Computed values

single Sn-for-Si substitution in the top atomic layer of the Si-terminated (112) facet of tetragonal-phase WSi2 by rev-vdW-DF2 → Sn height above the topmost atoms of the clean surface 0.67 Å, displacement Δr of Sn from its nominal lattice site 0.67 Å, distance between Sn and the closest Si atom 2.87 Å, distance between Sn and the closest W atom 2.91 Å, partial charge on Sn from Bader analysis 0.30 e, largest shift in a host atom's position 0.10 Å
substitutional Sn at the Al site 2.1 Å below the Al/Ni-terminated NiAl(110) surface by rev-vdW-DF2 → Sn height above the topmost atoms of the clean surface -2.07 Å, displacement Δr of Sn from its nominal lattice site 0.05 Å, distance between Sn and the closest Ni atom 2.52 Å, distance between Sn and the closest Al atom 2.93 Å, partial charge on Sn from Bader analysis 0.17 e, largest shift in a host atom's position 0.16 Å
one Sn atom replacing one Si atom 4.5 Å under the Si-terminated (111) face of CoSi2 by rev-vdW-DF2 → Sn height above the topmost atoms of the clean surface -4.47 Å, displacement Δr of Sn from its nominal lattice site 0.07 Å, distance between Sn and the closest Co atom 2.44 Å, distance between Sn and the closest Si atom 2.75 Å, partial charge on Sn from Bader analysis 0.52 e, largest shift in a host atom's position 0.23 Å
Pd(100) with one Pd atom 1.9 Å below the surface replaced by Sn by rev-vdW-DF2 → Sn height above the topmost atoms of the clean surface -1.83 Å, displacement Δr of Sn from its nominal lattice site 0.10 Å, distance between Sn and the closest Pd atom 2.75 Å, partial charge on Sn from Bader analysis 0.96 e, largest shift in a host atom's position 0.09 Å
Rh(111) with one Rh atom 4.3 Å below the surface replaced by Sn by rev-vdW-DF2 → Sn height above the topmost atoms of the clean surface -4.32 Å, displacement Δr of Sn from its nominal lattice site 0.02 Å, distance between Sn and the closest Rh atom 2.72 Å, partial charge on Sn from Bader analysis 0.85 e, largest shift in a host atom's position 0.11 Å